Crystal & Symmetry & Functional & Permittivity at 633 nm (ε1) & Permittivity at 633 nm (ε2) \\
\hline
Hf$_2$NiC & Cmcm, orthorhombic & r2SCAN meta-GGA & 6.9 & 18 \\